Simulation summary

WN (tungsten nitride) (space group Pm-3m), He at a vacancy trap on the N sublattice, He next to 5 N; DFT (r2SCAN); shortest He-N distance 2.10 Å; distance of He from the nearest ideal N site (a vacated one) 1.94 Å